HISS predicts that Zr2TiCu (P4/mmm) has a lowest optical phonon frequency at Γ (imaginary shown as negative) of 127.2 1/cm. PET-OMat-S (machine-learned potential) gives trigonal Cs2LiGaCl6 (P-3m1) a lowest optical phonon frequency at Γ (imaginary shown as negative) of 34.13 1/cm. DFT-PBEsol gives tetragonal Ba2HfSe4 (I4/mmm) ((001) in-plane biaxial strain of +1%) a lowest optical phonon frequency at Γ (imaginary shown as negative) of -27.16 1/cm. DFT-PBEsol predicts that Ba2ZnH6 (P-3m1) (+2.4% biaxial strain in the (0001) plane, other dimensions held) has a lowest optical phonon frequency at Γ (imaginary shown as negative) of 96.34 1/cm, an average high-frequency dielectric constant of 6.113 and a polarization-averaged long-wavelength refractive index of 2.473. HISS gives tetragonal LiFeBr4 (I-4) a lowest optical phonon frequency at Γ (imaginary shown as negative) of 30.65 1/cm. PBEsol+SOC gives cubic OsPdBi (F-43m) a lowest optical phonon frequency at Γ (imaginary shown as negative) of 141.3 1/cm. DFT-PBEsol predicts that Mg6BeSe3Te4 (R3m) has a lowest optical phonon frequency at Γ (imaginary shown as negative) of 19.55 1/cm, an average high-frequency dielectric constant of 5.561 and a polarization-averaged long-wavelength refractive index of 2.358. PET-MAD-S 1.6 (machine-learned potential) predicts that In5PAs2Sb2 (Imm2) (+1.2% shear strain between [100] and [001]) has a lowest optical phonon frequency at Γ (imaginary shown as negative) of 39.59 1/cm. MACE-MPA-0 (machine-learned potential) gives HfNbN (Pmn21) a lowest optical phonon frequency at Γ (imaginary shown as negative) of 92.28 1/cm. r²SCAN+D3(BJ) predicts that PtTiNb2S8 (P3m1) (+1.2% biaxial strain in the (0001) plane) has a lowest optical phonon frequency at Γ (imaginary shown as negative) of 22.17 1/cm. DFT (LDA) predicts that CsCl-type LiPd (Pm-3m) (+3% biaxial strain in the (111) plane, other dimensions held) has a lowest optical phonon frequency at Γ (imaginary shown as negative) of 361.7 1/cm. SevenNet-0 (machine-learned potential) predicts that tetragonal Cr5Al4Si (P4/mmm) has a lowest optical phonon frequency at Γ (imaginary shown as negative) of 85.34 1/cm. MACE-MPA-0 (machine-learned potential) gives trigonal In2Al4P3Sb3 (P3m1) ((11-20) in-plane biaxial strain of -2%) a lowest optical phonon frequency at Γ (imaginary shown as negative) of 24.61 1/cm. DFT-HSE06 gives Al4Sb3As (R-3m) a lowest optical phonon frequency at Γ (imaginary shown as negative) of 45.94 1/cm. DFT-PBEsol gives CaMgO2 (Pmmn) (+2.4% biaxial strain in the (001) plane, other dimensions held) a lowest optical phonon frequency at Γ (imaginary shown as negative) of -57.30 1/cm, an average high-frequency dielectric constant of 3.697 and a polarization-averaged long-wavelength refractive index of 1.923. BLYP gives InScMo2O8 (P-3m1) a lowest optical phonon frequency at Γ (imaginary shown as negative) of 11.01 1/cm. DFT-r2SCAN predicts that tetragonal Li2NaZnF6 (I4/m) has a lowest optical phonon frequency at Γ (imaginary shown as negative) of -217.3 1/cm. MACE-MPA-0 (machine-learned potential) gives tetragonal BaPt2In2 (I4/mmm) (under 3 GPa) a lowest optical phonon frequency at Γ (imaginary shown as negative) of 68.22 1/cm. DFT-PBEsol predicts that tetragonal HfZrCu (I4mm) has a lowest optical phonon frequency at Γ (imaginary shown as negative) of 134.4 1/cm, a basal-plane resistivity due to electron-phonon scattering at room temperature of 24.66 μΩ·cm, a c-axis electron-phonon resistivity at room temperature of 31.98 μΩ·cm, an EPC constant λ of 0.350 and a mean free path l_e of conduction electrons at room temperature of 6.927 nm. PET-MAD-S 1.6 (machine-learned potential) predicts that hexagonal FrScS2 (P63/mmc) has a lowest optical phonon frequency at Γ (imaginary shown as negative) of 29.54 1/cm. MACE-MPA-0 (machine-learned potential) predicts that tetragonal Zr2VZn (P4/mmm) has a lowest optical phonon frequency at Γ (imaginary shown as negative) of 79.84 1/cm. PET-OMat-S (machine-learned potential) gives SnGe (C2/m) (at 2 GPa) a lowest optical phonon frequency at Γ (imaginary shown as negative) of 36.13 1/cm. PET-OMAD-S (machine-learned potential) gives trigonal ZrTi4HfN6 (P3m1) a lowest optical phonon frequency at Γ (imaginary shown as negative) of 89.44 1/cm. DFT-PBEsol gives orthorhombic ordered In0.5Ga0.25Al0.25As (Amm2) a lowest optical phonon frequency at Γ (imaginary shown as negative) of 42.28 1/cm, an average κ_L at room temperature of 16.40 W m⁻¹ K⁻¹ and a lattice thermal conductivity (κ_xx + κ_yy + κ_zz)/3 at room temperature with one isotope per element of 16.45 W m⁻¹ K⁻¹.